{"compound": "AgLaBaTe2S", "space_group": "Cmcm", "method": "r2SCAN+rVV10", "field gradient Vzz (La) [×10²¹ V/m²]": -3.30, "field gradient's asymmetry (La)": 0.30, "quadrupole coupling size (La) [MHz]": 16.5, "highest NQR line (La) [MHz]": 3.49, "field gradient Vzz (Te) [×10²¹ V/m²]": 15.4, "field gradient's asymmetry (Te)": 0.21}
{"compound": "Al4Au4Mg3", "space_group": "Immm", "method": "DFT (r2SCAN)", "field gradient Vzz (Al) [×10²¹ V/m²]": -1.04, "field gradient's asymmetry (Al)": 0.65, "quadrupole coupling size (Al) [MHz]": 3.69, "highest NQR line (Al) [MHz]": 1.04}
{"compound": "Pd2Cu2Au3", "space_group": "C2/m", "method": "DFT (r2SCAN)", "field gradient Vzz (Pd) [×10²¹ V/m²]": 1.17, "field gradient's asymmetry (Pd)": 0.30, "quadrupole coupling size (Pd) [MHz]": 18.7, "highest NQR line (Pd) [MHz]": 5.52, "field gradient Vzz (Cu) [×10²¹ V/m²]": -1.04, "field gradient's asymmetry (Cu)": 0.40}
{"compound": "Ga3Cu3Mg", "space_group": "R-3", "method": "DFT (r2SCAN)", "field gradient Vzz (Mg) [×10²¹ V/m²]": 2.61, "field gradient's asymmetry (Mg)": 0.00, "quadrupole coupling size (Mg) [MHz]": 12.6, "highest NQR line (Mg) [MHz]": 3.77, "field gradient Vzz (Cu) [×10²¹ V/m²]": 2.70, "field gradient's asymmetry (Cu)": 0.43}
{"compound": "Rb6AtCl5", "space_group": "C2/m", "method": "r2SCAN+rVV10", "field gradient Vzz (At) [×10²¹ V/m²]": -2.13, "field gradient's asymmetry (At)": 0.13}
{"compound": "Ti2Sc2O5S2", "space_group": "I4/mmm", "method": "DFT (r2SCAN)", "field gradient Vzz (Sc) [×10²¹ V/m²]": 0.26, "field gradient's asymmetry (Sc)": 0.00, "quadrupole coupling size (Sc) [MHz]": 1.39, "highest NQR line (Sc) [MHz]": 0.297, "field gradient Vzz (Ti) [×10²¹ V/m²]": 3.27, "field gradient's asymmetry (Ti)": 0.00}
{"compound": "FeSn2F6", "space_group": "P-1", "method": "r2SCAN+U+rVV10", "field gradient Vzz (Fe) [×10²¹ V/m²]": 12.3, "field gradient's asymmetry (Fe)": 0.76, "field gradient Vzz (Sn) [×10²¹ V/m²]": -13.3, "field gradient's asymmetry (Sn)": 0.07}
{"compound": "CaZn5", "space_group": "Pnma", "method": "DFT (r2SCAN)", "field gradient Vzz (Ca) [×10²¹ V/m²]": 2.09, "field gradient's asymmetry (Ca)": 0.07, "quadrupole coupling size (Ca) [MHz]": 2.06, "highest NQR line (Ca) [MHz]": 0.442}
{"compound": "Os2SmSi2", "space_group": "I4/mmm", "method": "DFT (r2SCAN)", "field gradient Vzz (Si) [×10²¹ V/m²]": 2.21, "field gradient's asymmetry (Si)": 0.00}
{"compound": "La2Cu3InGa4", "space_group": "P-4m2", "method": "DFT (r2SCAN)", "field gradient Vzz (La) [×10²¹ V/m²]": 6.99, "field gradient's asymmetry (La)": 0.44, "quadrupole coupling size (La) [MHz]": 34.8, "highest NQR line (La) [MHz]": 7.32, "field gradient Vzz (In) [×10²¹ V/m²]": -7.40, "field gradient's asymmetry (In)": 0.00}
{"compound": "Ir3Sc3Ge2B", "space_group": "P-62m", "method": "DFT (r2SCAN)", "field gradient Vzz (Sc) [×10²¹ V/m²]": -0.81, "field gradient's asymmetry (Sc)": 0.04, "quadrupole coupling size (Sc) [MHz]": 4.28, "highest NQR line (Sc) [MHz]": 0.918, "field gradient Vzz (Ge) [×10²¹ V/m²]": -2.47, "field gradient's asymmetry (Ge)": 0.00}
{"compound": "NiCuCa2N2", "space_group": "Pmmm", "method": "DFT (r2SCAN)", "field gradient Vzz (Ca) [×10²¹ V/m²]": -2.67, "field gradient's asymmetry (Ca)": 0.84, "quadrupole coupling size (Ca) [MHz]": 2.63, "highest NQR line (Ca) [MHz]": 0.521, "field gradient Vzz (Cu) [×10²¹ V/m²]": -10.2, "field gradient's asymmetry (Cu)": 0.21}
{"compound": "Ru3Sc3BP2", "space_group": "P-62m", "method": "DFT (r2SCAN)", "field gradient Vzz (Sc) [×10²¹ V/m²]": -1.42, "field gradient's asymmetry (Sc)": 0.55, "quadrupole coupling size (Sc) [MHz]": 7.54, "highest NQR line (Sc) [MHz]": 1.56, "field gradient Vzz (Ru) [×10²¹ V/m²]": 5.31, "field gradient's asymmetry (Ru)": 0.70}
{"compound": "OsEuLa6Br12", "space_group": "P-1", "method": "r2SCAN+rVV10", "field gradient Vzz (Eu) [×10²¹ V/m²]": -2.14, "field gradient's asymmetry (Eu)": 0.64, "quadrupole coupling size (Eu) [MHz]": 46.8, "highest NQR line (Eu) [MHz]": 13.2}
{"compound": "Zn3Cu2Ca2", "space_group": "C2/m", "method": "DFT (r2SCAN)", "field gradient Vzz (Ca) [×10²¹ V/m²]": -2.43, "field gradient's asymmetry (Ca)": 0.74, "quadrupole coupling size (Ca) [MHz]": 2.40, "highest NQR line (Ca) [MHz]": 0.483, "field gradient Vzz (Cu) [×10²¹ V/m²]": 4.97, "field gradient's asymmetry (Cu)": 0.26}
{"compound": "SnCs2I2Cl4", "space_group": "I4/mmm", "method": "r2SCAN+rVV10", "field gradient Vzz (I) [×10²¹ V/m²]": 59.0, "field gradient's asymmetry (I)": 0.00, "quadrupole coupling size (I) [MHz]": 981, "highest NQR line (I) [MHz]": 294, "field gradient Vzz (Cl) [×10²¹ V/m²]": 15.7, "field gradient's asymmetry (Cl)": 0.11}